Calculated properties

- Hf3Se5Te, isolated sheet, +0.8% uniaxial strain along the shortest lattice vector: DFT (PBE) ionization energy 5.32 eV
- Bi5SbS9, isolated sheet: DFT (PBE) ionization energy 6.19 eV